Computed values

[LAK on r²SCAN geometries] reduced-density amorphous InGaZnO4 (ρ = 5.24 g cm⁻³), O atom (of a hydroxyl; neighbours Zn at 2.01 Å (which has 4 O), In at 2.26 Å (6 O), In at 2.29 Å (3 O); H at 0.972 Å; 0.97 Å from the defect) at interstitial H (charge -1; as a hydroxyl; nearest metals Zn at 2.4 Å, Ga at 2.6 Å, In at 2.6 Å, In at 2.7 Å and Ga at 2.9 Å) (remark: such values missed their lab check; a learned potential made the glass; metals trap two of the electrons, and in HSE06 such forms are almost never as stable as charge +1): electric quadrupole coupling constant C_Q of the O-17 nucleus = -6.51 MHz, asymmetry parameter η of the electric field gradient tensor = 0.39